Computed values

Formula, Symmetry, System, Theory, Remark, Result
niobium subcarbide, No. 58, -, MACE-MPA-0 (machine-learned potential), -, volume 14 Å³/atom
YZnIn2, P4/mmm, "neutral Zn-on-In antisite, 32-atom cell", DFT (r2SCAN), -, mean outward shift of the defect site's first shell of neighbours -0.057 Å; largest shift of a host atom 0.095 Å
SnTeS, No. 105, -, DFT-LDA, -, bulk modulus 33 GPa
Nb6Mo5Al, No. 12, "neutral Nb vacancy defect (next to 1 Al, 7 Mo and 6 Nb), 24 atoms per supercell, pure elements as reference", hybrid DFT (HSE06), doubtful: it includes the strain energy of another functional's geometry, defect formation energy 5.0 eV